DFT results

MnGe [No. 191], (10-10) surface, 15.9 Å film by DFT-LDA (remark: doubtful: it includes the strain energy of another functional's geometry) => surface energy σ 1.8 J/m²
ScHfZn₂ [No. 225], (110) surface, 4.6 Å film by GGA-PBEsol => surface energy σ 1.6 J/m²
RuRh₂Pt [No. 139], (100) surface, 7.6 Å film by PET-OMat-S (machine-learned potential) => surface energy σ 2.5 J/m²
Sc₅AlN₆ [No. 65], (010) surface, 13.2 Å film by PET-OMAD-S (machine-learned potential) => surface energy σ 1.2 J/m²
Ca₂PtO₄ [No. 55], (100) surface, 5.7 Å film by MACE-MPA-0+D3(BJ) (machine-learned potential) => surface energy σ 2.0 J/m²
Au₃AgSn₂ [No. 63], (100) surface, 12.0 Å film by HSE12s (remark: doubtful: it includes the strain energy of another functional's geometry) => surface energy σ 0.5 J/m²
Ca₂MgO₃ [No. 164], (11-20) surface, 4.9 Å film by DFT-LDA (remark: doubtful: it includes the strain energy of another functional's geometry) => surface energy σ 2.1 J/m²
BaMoFeP2 [I-4m2], (100) surface, 3.9 Å film by SevenNet-l3i5 (machine-learned potential) => surface energy σ 1.2 J/m²
Sr₂SnSb₂ [No. 127], (100) surface, 12.3 Å film by MS-B86bl (remark: doubtful: it includes the strain energy of another functional's geometry) => surface energy σ 0.4 J/m²
PtZn₃ [No. 139], (100) surface, 7.6 Å film by GGA-PBEsol => surface energy σ 1.4 J/m²
Pb₂STe [No. 160], (11-20) surface, 8.5 Å film by r²SCAN => surface energy σ 0.3 J/m²
EuF3 [Pnma], (100) surface, 9.9 Å film by GGA-PBEsol => surface energy σ 0.9 J/m²
GeO2 [Cc], (010) surface, 4.5 Å film by MACE-MPA-0+D3(BJ) (machine-learned potential) => surface energy σ 0.5 J/m²
TaRuCo₂ [No. 139], (100) surface, 9.2 Å film by DFT-LDA (remark: doubtful: it includes the strain energy of another functional's geometry) => surface energy σ 3.4 J/m²
TaNi₃ [No. 166], (0001) surface, 12.8 Å film by PET-OMat-S (machine-learned potential) => surface energy σ 2.1 J/m²
Fe₂Al [No. 164], (0001) surface, 7.6 Å film by MACE-MPA-0 (machine-learned potential) => surface energy σ 2.5 J/m²
Zr2TiGeO8 [Cmmm], (100) surface, 9.9 Å film by HSE => surface energy σ 1.0 J/m²
AuAsTe [C2/m], (100) surface, 11.9 Å film by GGA-PBEsol => surface energy σ 0.3 J/m²
Sc4TiAs5 [I4/m], (100) surface, 8.4 Å film by r²SCAN => surface energy σ 1.1 J/m²
YVGe [No. 129], (100) surface, 7.7 Å film by SevenNet-l3i5 (machine-learned potential) => surface energy σ 1.4 J/m²
CsMo₃S₃ [No. 176], (0001) surface, 8.8 Å film by r2SCAN+rVV10 => surface energy σ 1.1 J/m²
RbKN4 [C2/m], (010) surface, 4.4 Å film by DFT-LDA (remark: doubtful: it includes the strain energy of another functional's geometry) => surface energy σ 0.4 J/m²
BaSr₄O₅ [No. 12], (010) surface, 7.3 Å film by BEEF-vdW (remark: doubtful: it includes the strain energy of another functional's geometry) => surface energy σ 1.0 J/m²
ScZrTiAl [No. 129], (100) surface, 10.4 Å film by GGA-PBEsol => surface energy σ 1.7 J/m²